Compound  Symmetry  Case  Theory  Remark  Result
Sr2SI2  P-3m1  -  rev-vdW-DF2  -  m_e* 0.59 m₀
Sc2Pd3ZnSi4  P-4m2  -  PBEsol  -  elastic constant C33 232.4 GPa; elastic constant C44 55.87 GPa; Hill-averaged Poisson ratio 0.334; v_L (polycrystal) 5.806 km s⁻¹; polycrystalline transverse sound velocity 2.901 km s⁻¹; Debye temperature (elastic) 387.0 K
Mn2Hg2STe3  R3m  -  PBEsol  not the ground state  V/N 29.9 Å3/atom
Cd3GeO  Pm-3m  -  MACE-MPA-0 (machine-learned potential)  -  V/N 19.5 Å3/atom
Pd5Mn2Si  Pbam  -  MACE-MPA-0 (machine-learned potential)  not the ground state  VRH shear modulus G 57.08 GPa; VRH Young's modulus 152.7 GPa; Hill-averaged Poisson ratio 0.338; v_L (polycrystal) 4.971 km s⁻¹; polycrystalline transverse sound velocity 2.461 km s⁻¹; Debye temperature (elastic) 335.3 K
corundum-type In2O3  R-3c  -3% uniaxial strain along [1-100]  r2SCAN  -  strain energy per atom 7.489 meV atom⁻¹; uniaxial tensile stress (negative in compression) -6.028 GPa
Sc4AlC2Pb  P-6m2  -  PET-OMAD-S (machine-learned potential)  -  bulk modulus 79 GPa
Zr4RuCo  I422  -  PBEsol  -  reflectance at 589 nm 59.67 %; n(589 nm) 3.560; n(193 nm) 1.038; extinction coefficient at 193 nm 2.352